First-principles data

DFT (LDA) gives calcium zirconium selenide (CaZrSe3) in Pnma (constrained to the SrZrSe3 lattice) a harmonic average of the effective mass of holes over crystal directions of 0.627 m0.
RPA@r2SCAN predicts that Ti2Ru2CoCuAl2 in P-4m2 (ordering with P-4m2 symmetry, 67% of pairs unlike) has an energy relative to the P-4m2 ordering with 100% unlike pairs of -31.89 meV per atom.
rev-vdW-DF2 predicts that gold triiodide (AuI3) in P21/c has a ρ_calc of 6.340 g/cm^3, an avg. NN distance rNN of 2.667 Å, an a of 7.068 Å, a b of 13.52 Å, a c of 7.087 Å and a ∠(a, c) of the conventional cell of 116.7 °.
DFT-PBEsol predicts that Ti2Ni4ZnAl in P-3m1 (uniaxial strain ∥ [1-100]: -2.4%) has an atomic volume of 12.7 Å³ per atom.
MACE-MPA-0 (machine-learned potential) predicts that NiAs-type AlAs in P63/mmc has a compression modulus of 81 GPa. Experiment gives it a bulk modulus of 73 GPa (NiAs type, high-pressure phase, extrapolated to zero pressure, EDXD).
vdW-DF-C09 gives Li4RhAg3 in R-3m an atomic volume of 14.0 Å³ per atom.
DFT-PBEsol predicts that Ag2Se3 in Immm has a D(E) averaged from about 0.2 eV below to about 0.2 eV above EF of 0.370 states/eV per atom.
DFT-PBEsol predicts that LaInHgTe3 in Cmcm has an atomic volume of 32.2 Å³ per atom.